We ran r2SCAN+rVV10//rev-vdW-DF2 on the reaction H2O* → OH* + H* on Ru(10-15) precovered with 1.2 chd per nm² (1.69 nm² cell, chd: 1,3-cyclohexadiene) (remark: the same calculation in rev-vdW-DF2 missed its lab check on clean surfaces' barriers; the clean surface's cell may differ in width) and found that its energy of the transition state less that on the clean surface, both relative to the gas is 0.32 eV. When a shorted capacitor of polar (Pca21) Hf0.5Zr0.5O2 (001) between Ti-ended TiN(111) electrodes (8 cation planes thick, ordered alloy, rock-salt TiN strained to fit the film, abrupt single-domain model, polarization counted from cubic fluorite, with 1 O removed for each outermost cation at its top interface, polarized toward the top interface) is calculated with r2SCAN+rVV10 (remark: not checked against measurements; a band edge is near the Fermi level in r2SCAN+rVV10, so carriers may spill into the film; electrons in the film probably pin an interface's barrier; the reference film became distorted at an interface), the shift of the top interface's electron barrier from the stoichiometric interface's is -0.27 eV.